First-principles data

We ran r2SCAN ΔSCF on r2SCAN+rVV10 geometries on a surface Hf atom (bonded to 5 O and N, and to F of the adsorbate; 1.3 Å below the adsorbate-free surface's top heavy atom) beside reacted F2 (split into F (on N) and F (on Hf)) on aminated m-HfO2(001) with 3.8 bridging NH2/nm² and 3.8 bridging OH/nm² (surface coverage 0.95 nm⁻²) (remark: its lab check passed, but had no case like this; the surface is metastable, as it has a lower form; other products may be lower; less sure for a transition metal in a compound) and found that its Hf 4f7/2 core-level shift with respect to the substrate line is 0.09 eV, its Hf 4f7/2 core-level shift excluding final-state screening, relative to the same line of the substrate is -0.13 eV and its Hf 4f7/2 XPS shift due to final-state effects, measured from the substrate's own peak is 0.22 eV.